1. AuLi2As (space group Cmcm): DFT-PBEsol E_form -0.57 eV per atom
2. Al2TeSe (space group R3m), on the lattice of Ga2TeSe: r2SCAN+rVV10 calculated direct gap E_g,dir 1.586 eV
3. Sr2Ba4Te5S (space group Cm): PET-OMat-S (machine-learned potential) modulus of rigidity (Hill average) 18.01 GPa, polycrystalline Young's modulus (Hill) 45.26 GPa, highest phonon frequency at q = 0 for the cell used in the calculation 163.8 cm-1, mixing energy relative to Ba2SrS3 and Ba2SrTe3 in the P-3m1 structure 23.50 meV per atom, isotropic Poisson ratio (VRH) 0.256, polycrystalline longitudinal sound velocity 3.392 km/s
4. Cd6PtPdSr2 (space group Amm2): DFT-PBEsol min. optical phonon freq. at Γ (imag. as negative) 39.85 cm-1
5. Al3Ga3P2Sb4 (space group P3m1), +1.5% uniaxial strain along [11-20]: DFT (LDA) energy difference ΔE with respect to the unstrained lattice 1.381 meV per atom, tension-positive uniaxial stress 1.267 GPa
6. Mn3Nb2Ti (space group P4/mmm), +1% uniaxial strain along [100], other dimensions held: r2SCAN+rVV10 net magnetization 0.09 μB/atom
7. In2CF2 (space group P-3m1): DFT-PBEsol (remark: without LO-TO splitting) highest optical phonon frequency at Γ 455 cm-1
8. diindium sulfide (In2S) (space group P-3m1): RPA@r2SCAN E_form -0.39 eV per atom
9. CdZnS2 (space group R3m): DFT-PBEsol (remark: without LO-TO splitting) highest optical phonon frequency at Γ 334 cm-1
10. Mg3CdSe4 (space group R-3m): DFT-PBEsol E_form -1.05 eV per atom
11. GeBi2Te4 (space group R-3m): GFN1-xTB (tight binding) min. optical phonon freq. at Γ (imag. as negative) -149.2 cm-1
12. Al2ZrZn3Ir6 (space group Immm): DFT (r2SCAN) d_max from Zr to its first coordination shell 3.056 Å
13. MoWSi2C4 (space group P3m1), +2% uniaxial strain along [0001], other dimensions held: SCAN average DOS within approximately ±0.2 eV of the Fermi level 0.398 states/eV per atom
14. Hg4CdMg2Te7 (space group R3m): DFT-PBEsol (remark: without LO-TO splitting) highest optical phonon frequency at Γ 261 cm-1
15. Mo2Nb3 (space group I4/mmm): hybrid DFT (HSE06) min. optical phonon freq. at Γ (imag. as negative) 63.63 cm-1
16. SnAu4Ag (space group F-43m): DFT (LDA) average DOS within approximately ±0.2 eV of the Fermi level 0.575 states/eV per atom
17. PdKNaC2 (space group P3m1): sX-LDA calculated direct gap E_g,dir 2.262 eV, directional harmonic mean hole mass ⟨1/m_h*⟩⁻¹ 1.541 m0
18. Al3BP4 (space group P-4m2), on the lattice of Ga3BP4: DFT-PBEsol calculated band gap 0.74 eV
19. MgTaSb (space group P4/nmm): hybrid DFT (HSE06) min. optical phonon freq. at Γ (imag. as negative) 65.09 cm-1
20. Cd5S3SeTe (space group Imm2): DFT-PBEsol incompressibility 55 GPa
21. Mg2Cd4Se5Te (space group P3m1): vdW-DF directional harmonic mean hole mass ⟨1/m_h*⟩⁻¹ 0.313 m0
22. WO3 (space group Pm-3m), +3.6% biaxial strain in the (111) plane: SevenNet-l3i5 (machine-learned potential) energy difference ΔE with respect to the unstrained lattice 29.59 meV per atom, half-trace of the in-plane stress tensor (compression negative) 9.097 GPa
23. ordered PbSi0.25Ge0.75 (space group R3m): MACE-MPA-0 (machine-learned potential) stiffness matrix element C44 1.91 GPa, isotropic Poisson ratio (VRH) 0.435, polycrystalline longitudinal sound velocity 2.357 km/s, shear sound speed (polycrystalline) 0.801 km/s, elastic Debye temperature θ_D 85.84 K
24. nickel tungsten oxide (NiWO4) (space group P2/c), +1.5% biaxial strain in the (010) plane: r2SCAN+SOC (remark: not the ground state) net magnetization 0.33 μB/atom